| Crystal | Symmetry | System | Functional | Valence band maximum below the vacuum level [eV] | experimental value |
|---|---|---|---|---|---|
| Li2BeNb4O8 (0001) | R-3m, rhombohedral | - | DFT (r2SCAN) | 4.0 | - |
| PtSnS (0 1 0) | Pca2_1, orthorhombic | - | r2SCAN+rVV10 | 5.8 | - |
| alpha-tricalcium dinitride (1 1 1) | - | - | DFT (r2SCAN) | 2.4 | - |
| Ba3Ga3N5 (1 0 -1) | P-1, triclinic | - | DFT (r2SCAN) | 2.4 | - |
| RbB2AsO6 (0 0 1) | I-42d, tetragonal | - | DFT (r2SCAN) | 7.0 | - |
| Cu8GeTeS5 (0 1 0) | Pmn2_1, orthorhombic | - | DFT (r2SCAN) | 5.0 | - |
| Mg4CuAg3Sb4 | I-4c2 | (001) surface | r2SCAN+rVV10 | 4.4 | - |
| Mg2SbN3 (1 0 0) | Imm2, orthorhombic | - | DFT (r2SCAN) | 4.8 | - |
| MgCd2ZnO4 (1 1 0) | Imma, orthorhombic | - | DFT (r2SCAN) | 4.8 | - |
| Zn2GaGeI3 (0 1 0) | Pmm2, orthorhombic | - | DFT (r2SCAN) | 6.3 | - |
| AcPaO4 (1 1 2) | I4_1/amd, tetragonal | - | DFT (r2SCAN) | 5.9 | - |
| InSb | Pbam | (100) surface | r2SCAN+rVV10 | 4.8 | InSb (F-43m): ionisation energy 4.77 eV (photothreshold) |